Computed values

According to PBE, Ta2NbW5C2N6 [I4mm] (remark: doubtful: it includes the strain energy of another functional's geometry) has an energy of mixing from TaNb3CN3 and TaW3CN3 in the P4mm structure of 2.433 meV/atom.